Calculated properties

trigonal ordered Hf0.5Ti0.5S2 (P-3m1, No. 164), +1% biaxial strain parallel to (0001) by optB88-vdW => computed direct band gap 0.381 eV
Cu2Al2SbPCl2 (C2) by PET-OMat-S (machine-learned potential) => average volume per atom 25.8 Å³/atom